First-principles data

formula & symmetry & system & theory & result \\
\hline
CrB-type nickel monoboride (001) & - & 5.9 Å film & PBEsol & WF 5.27 eV \\
NaLaZr₂O₆ (sodium lanthanum zirconium oxide) & Cmmm & - & r2SCAN & V/N 13.6 Å³/atom \\
Ga3Sb2P & Imm2 & - & HSE06@PBE & calculated minimum direct band gap 0.777 eV \\
antifluorite magnesium plumbide (110) & - & 9.8 Å film & SevenNet-0 (machine-learned potential) & surface energy 0.46 J/m^2 \\